formula & symmetry & case & functional & remark & result \\
\hline
β-Si3N4(0001) with NH2 and NH coverages of 6.0 and 6.0 nm⁻² & - & band of the N-H stretch of weakly hydrogen-bonded NH bonded to two Si (3 modes per cell) at the reacting site before the step N-H* + HfCl4 → N-HfCl3* + HCl, 1.5 nm² per periodic cell & r2SCAN+rVV10 & not checked against measurements & per-cell infrared absorption intensity for light polarized normal to the surface 34 km/mol \\
clean Ni(111) & - & ordered monolayer of the phosphonic acid C12H27O3P (R-PO(OH)2 → RPO3H* + ½ H2, R = dodecyl), molecules packed at 4.81 per nm², 1 to a cell & r2SCAN+rVV10 on rev-vdW-DF2 geometries & not checked against measurements; uncertain by about 0.2 μB & spin moment of the ferromagnetic slab after coating minus that before 0.0 μB per molecule \\
the third transition state in the aqueous cleavage of the Si-Si bond of SiF3-SiH(SiH3)2 (a cluster model of silicon) by HF2⁻ & - & 3 further explicit waters, etchant at 1 mol/L, associative path; at this point: Si-Si breaks and 2 H transfers & B3LYP-D4/C-PCM & - & silicon–silicon separation along the bond to the leaving group 3.347 angstrom; imag. freq. (abs. value) 39 cm⁻¹ \\
amorphous SiCN:H dielectric whose H atomic fraction is 21% (represented by Si46N32C26H28) & - & reaction Si-H + H2 → Si-H + H2 of one molecule with one Si-H bond, single site chosen for low TS energy, bond length: 1.47 Å, attacked Si coordination: 1 H + 2 N + 1 C, leaving H coordination: 1 Si & r2SCAN+rVV10 & the glass is a bond-switching model; this glass's gap and easiest reactions may be those of defects; the highest of 2 saddles; the H passes by way of another atom & zero-point energy (ZPE) contribution to the transition state energy, referenced to the isolated molecule and the empty glass 0.11 eV \\
the transition state of the gas-phase protolysis RuF5 + (CH3)3CNH2 → Ru((CH3)3CNH)F4 + HF & - & quartet path & ωB97X-D3(BJ) & - & r(Ru–F) for the bond being broken 2.19 angstrom; Mayer bond index of the breaking Ru···F bond 0.37; r(H–N) for the bond being broken 1.71 angstrom; Mayer bond index of the breaking H···N bond 0.12; Ru···N separation in the nascent bond 1.94 angstrom; Mayer bond order of the incipient Ru···N bond 0.96 \\
scission of Me-amd* into CH3NC(CH3)NCH2* and H* on RuAl(110) (Al/Ru-terminated) & - & Me-amd: N,N'-dimethylacetamidinate & optB88-vdW//rev-vdW-DF2 & the same calculation in rev-vdW-DF2 missed its lab check & forward activation barrier from the adsorbed reactant 0.58 eV \\
alpha-Al2O3 & R-3c & F on O's site next to Zn on Al's site, charge +1, spin 1/2, about C1 symmetry, nucleus: O with 3 Al at 1.84 to 1.95 Å and 1 Zn at 1.91 Å, 2.78 Å from the atom with the most spin & r2SCAN on HSE06 geometries & - & eQV_zz/h at the ¹⁷O nucleus 2.72 MHz; integrated spin magnetization in the atom's Voronoi volume 0.044 electrons \\
α-cristobalite SiO2(101) slab carrying 4.9 OCH3 per nm² of surface & - & surface C atom (bonded to 3 H, and to C of the adsorbate; 0.2 Å above the adsorbate-free surface's top heavy atom) beside reacted CO (turned into C2H3O (with CH3 from the slab, on O)), θ = 0.61 nm⁻² & r2SCAN on r2SCAN+rVV10 geometries & other products may be lower & Bader charge on C in the ground state -0.06 e; net Bader charge of the core-ionized carbon atom, core-hole charge included -1.12 e \\
the aqueous cleavage of the P-O bond of PH(O)(OCH2CH3)-OCH2CH3 by acid hydrolysis with H3O⁺ & - & 3 further explicit waters, etchant at 1 mol/L, associative path & PBE0-D3(BJ)/SMD//B3LYP-D4 & this method missed its lab check; probably too high, as the hydronium must stay beside the bond & per-bond log10 TST rate (rate in s⁻¹) for 1 M etchant at T = 25 °C -8.1 \\
clean anatase TiO2(101) & - & surface O atom (bonded to N of the adsorbate; 2.0 Å above the adsorbate-free surface's top heavy atom) beside reacted NF3 (split into NO (with O from the slab, with no bond to the surface) and 3 × F (on Ti)), θ = 0.86 nm⁻² & r2SCAN+rVV10 & other products may be lower & distance from surface O to the bonded N atom of the adsorbate 1.08 angstrom \\
regular near-interface Ge–Ge bond in GeO2/Ge(001) model 2 & - & 0.0 Å into the Ge from interface 1, total charge 0, reaction: Ge-Ge + H2O → Ge-OH + H-Ge & RPBE + transition-state theory with a kT/h prefactor & one path at one site in one model; the bonds that change differ from those named; not checked against measurements & log₁₀ of the forward reaction rate (s⁻¹) including zero-point energy at 125 °C -5.4; log₁₀ of the forward reaction rate (s⁻¹) including zero-point energy at 400 °C 2.3; log10 of the reverse-reaction rate per second with zero-point vibrational energy correction, 125 °C 2.0; log10 of the reverse-reaction rate per second with zero-point vibrational energy correction, 400 °C 6.7 \\
zinc oxide & - & complex of an Ag substitutional on Zn and a Na substitutional on Zn (Ag_Zn–Na_Zn), charge 0, spin 1, about Cs symmetry, nucleus: Zn with 4 O at 1.95 to 1.96 Å, 3.35 Å from the atom with the most spin, mean of 2 alike & PBEsol on HSE06 geometries & - & integrated spin magnetization in the atom's Voronoi volume 0.014 electrons \\
Mn substituting for Ru at the coincidence interface of RuAl(110) with Si-terminated 3C-SiC(111) & - & interfacial solute density of one atom per 1.64 nm², 13:20 surface cells in coincidence at 16.1°, SiC side strained by 0.8% and -1.3% & GGA-PBEsol & the same calculation in r2SCAN missed its lab check; an idealized interface, with no sites tried inside the SiC & Rice-Wang ΔW_sep per solute, solute retained on the cleaved RuAl surface (< 0 embrittling) -0.22 eV \\
the gas-phase ligand exchange Ru(CH2CHCH2)2(cod) + Al(CH3)3 → Ru(CH2CHCH2)(CH3)(cod) + Al(CH2CHCH2)(CH3)2 & - & cod: 1,5-cyclooctadiene & ωB97X-D3(BJ) & - & entropy of the singlet transition state for step 1 of 2 relative to the separated reactants at 298 K and 1 bar -206.8 J/(mol K); ZPE contribution to ΔH‡ referenced to infinitely separated reactants (singlet channel, step 1 of 2) 11.3 kJ/mol \\
solid Zn(C11H22N2OPS)2 (C11H22N2OPS has SMILES CC(C)P([S-])(=NC(=O)N1CCCC1)C(C)C) & - & crystal of discrete molecules packed in P-1, 2 f.u. in the primitive cell & r2SCAN-D4//rev-vdW-DF2 & the same calculation in rev-vdW-DF2 missed its lab check on differences between like compounds; melting and decomposition are ignored; this method overstates metal-organics' vapor pressures, on average over tenfold; a very soft mode may overstate the entropy and pressure & log10 of the 225 °C saturation vapor pressure in Pa 3.2; log10 of the 275 °C saturation vapor pressure in Pa 4.9; log10 of the 325 °C saturation vapor pressure in Pa 6.2 \\
aluminum nitride & - & complex of a Si substitutional on Al and an Al vacancy defect (Si_Al–v_Al), charge 0, spin 1, about C1 symmetry, nucleus: Al with 4 N at 1.86 to 1.92 Å, 5.03 Å from the atom with the most spin & PBEsol on HSE06 geometries & the isotropic part lacks core polarization & a_iso(²⁷Al) -11.7 MHz; ²⁷Al anisotropic hyperfine constant b (A∥ = a + 2b) 0.56 MHz \\
reaction Cu(P(CH3)3)(acac)* → Cu(P(CH3)3)* + acac* on Al-terminated θ-CuAl2(001) precovered with 15.9 Al per nm² & - & 1.83 nm² cell, acac: acetylacetonate & harmonic transition-state theory on r2SCAN+rVV10//rev-vdW-DF2 & the same calculation in rev-vdW-DF2 missed its lab check on clean surfaces' barriers; the saddle has no imaginary mode on a rigid slab; may be too fast, as any rise to the separated fragments isn't counted & log10 of the reactive sticking probability at 300 °C 0.0 \\
GeO2 in non-crystalline form & - & one H2 molecule, at one cell's bottleneck, in a ring of 8 Ge and 8 O atoms, centred 2.21 Å from the nearest atom of the undisturbed glass, closest contact H to O 2.07 Å & PBE0-D3(BJ) on r2SCAN+rVV10 geometries & not checked against measurements; a learned potential made the glass & gas permeation barrier, taken as the maximum insertion energy along the easiest path through the glass with respect to the free gas 0.20 eV; energy barrier for diffusion along the easiest path through the glass (highest point minus lowest-energy site) 0.36 eV \\
ferroelectric orthorhombic (Pca2_1) ZrO2 with 3.12% uncompensated oxygen vacancies (per O site) & - & (001) film, in-plane strain -2% (biaxial), Zr32O62 cell, uniform P → −P via Pbcm, O ions crossing cation planes & DFT-LDA & the same calculation in r2SCAN+rVV10 missed its lab check; real films switch at far lower fields & forward intrinsic coercive field (maximum-slope estimate from the switching path) 15.8 MV/cm; ideal coercive field from the steepest point of the switching energy profile, backward 15.8 MV/cm \\
a-In–Ga–Zn–O with cation ratio In:Ga:Zn = 3:1:1 & - & Ga atom (neighbours O at 1.83, 1.88, 2.08 and 2.25 Å; H at 1.66 Å; nearest metal In at 3.09 Å; 1.66 Å from the defect) at an O vacancy holding one H (charge +1; as H on metal; the missing O was bonded to 2 In and 1 Ga; nearest metals Ga at 1.8 Å, In at 2.1 Å, In at 2.6 Å, In at 3.2 Å and In at 3.7 Å) & r2SCAN ΔSCF & not checked against measurements; a learned potential made the glass; without the cell's charged background, about 0.2 eV higher per unit of positive charge & Ga 2p BE shift vs. mean Ga BE of the defect-free film 0.61 eV \\
gallium arsenide & - & complex of a N substitutional on As and a S substitutional on As (N_As–S_As), charge state 0, total spin 1/2, point group approx. Cs & PBEsol on HSE06 geometries & this charge is never the stable one; probably depends on the cell's size & total arsenic spin population 0.36 electrons; total gallium spin population 0.52 electrons; total nitrogen spin population 0.07 electrons; total sulfur spin population 0.04 electrons \\
P on Si's site with added H near the interface of SiO2 on Si(001) (model 3) & - & 3.4 Å into the Si from interface 1 & HSE06 hybrid DFT & one site in one model & net spin moment, q = +1 1 μB; highest Hirshfeld atomic spin density, on P, q = +1 0.36 μB \\
Si0.5Ge0.5(100) surface with OH bound to the Si atom and H to the Ge atom of each dimer, on alternating sides of the row & - & surface Si atom (bonded to Si and 2 Ge, and to C of the adsorbate; 1.5 Å below the adsorbate-free surface's top heavy atom) beside reacted AlEt3 (split into C4H11AlO (with OH from the slab, with no bond to the surface) and C2H5 (on Si)), θ = 0.82 nm⁻² & r2SCAN on r2SCAN+rVV10 geometries & one random arrangement of the alloy; other products may be lower & Bader charge on Si in the ground state 0.92 e; net Bader charge of the core-ionized silicon atom, core-hole charge included -0.27 e \\
SiH2(NHtBu)2 adsorbed on GaN(0001), with OH on three in four of the top Ga atoms and H2O on the rest & - & molecular adsorbate, areal density 0.95 nm⁻² & r2SCAN+rVV10 & not checked against measurements; the slab has an unscreened polarization field; the surface is metastable, as it has a lower form & Ead (negative values indicate attraction to the surface) -0.89 eV \\
A-type lanthanum oxide & - & Co substitutional on La (Co_La), charge +3, spin 5/2, about Cs symmetry, nucleus: La with 7 O at 2.35 to 2.69 Å, 3.97 Å from the atom with the most spin, mean of 2 alike & PBEsol on HSE06 geometries & hardly checked against measurements for such a metal; a lower, rearranged state exists; not a gapped ground state in this method; the isotropic part lacks core polarization & isotropic part of the ¹³⁹La hyperfine tensor 4.15 MHz; anisotropic ¹³⁹La hyperfine coupling constant b (A∥ = a + 2b) 1.14 MHz \\
adsorbed CHOH on Ru(0001) bearing 1.3 preadsorbed 1,1,1,5,5,5-hexafluoroacetylacetonate (hfac) groups per nm² & - & 1.59 nm² cell, hfac: hexafluoroacetylacetonate & optB88-vdW//rev-vdW-DF2 & the same calculation in rev-vdW-DF2 missed its lab check on clean surfaces & energy of formation from CH4(g), H2O(g) and H2(g) 0.98 eV \\
orthorhombic titanium disilicide & Cmcm & Ag diffusing by the vacancy mechanism, on the Si site, paired with a V_Si, axes a < c < b & PBEsol on r2SCAN geometries & not checked against measurements; activation energies built on it missed their lab check & activation energy for migration in the [100] direction 0.72 eV; upper bound on the migration barrier within the (010) plane 0.72 eV; upper bound on the 3D migration barrier 2.22 eV; peak energy of the highest impurity–vacancy exchange step, measured from the most strongly bound impurity–vacancy pair 0.72 eV \\
second transition state in the aqueous cleavage of the Si-O bond of SiF2-O in the ring SiF2O(SiH2O) (a cluster model of strained SiO2) by HF with H3O⁺ & - & 3 further explicit waters, etchant at 1 mol/L, its parts already together, associative path; at this point: Si-O breaks and H transfer & ωB97M-V/SMD//B3LYP-D4 & - & Si-O WBO (bond to leaving group) 0.33; central Si atomic charge (IAO) 2.04 e; IAO partial charge of the leaving oxygen atom -0.95 e \\
MgO & Fm-3m & Rh on Mg's site, net spin 1 μB at charge 0 and 2 μB at charge -1 & DD-r2SCAN & the carrier changes its orbital on the way; from an extrapolated curve; such barriers missed their lab check, and real ones can be far lower & ΔEb for hole capture, q = -1 (classical, from potential energy curves along the configuration coordinate) 2.13 eV \\
Pt(CH3)2(CO)2 adsorbed on Si-terminated PtSi(011) (b < a < c) precovered with 15.8 Si nm⁻² & - & slab cell with a surface area of 1.58 nm² & optB88-vdW//rev-vdW-DF2 & the same calculation in rev-vdW-DF2 missed its lab check on clean surfaces; the surface itself rearranges; the search may have missed a lower arrangement of the layer & adsorption energy, with more negative values meaning stronger binding -1.33 eV \\
a-In–Ga–Zn–O with cation ratio In:Ga:Zn = 1:1:4 & - & O atom (bonded to 1 In and 3 Zn at 1.95 to 2.48 Å), undefected host, quenched structure no. 6 & LAK on r2SCAN geometries & such values missed their lab check; a learned potential made the glass & NQCC C_Q for ¹⁷O -1.80 MHz \\
Ge–Si bond oxidation in GeH2F-SiH3 (SiGe cluster model) by aqueous H2O2 & - & 3 additional explicit water molecules, 1 M etchant, stepwise oxidation & ωB97M-V/C-PCM//B3LYP-D4 & this method missed its lab check; the change with temperature is unreliable; ωB97M-V's barriers for Ge and SiGe are far above those from measured etch rates & per-bond log10 TST rate (rate in s⁻¹) for 1 M etchant at T = 80 °C -5.0 \\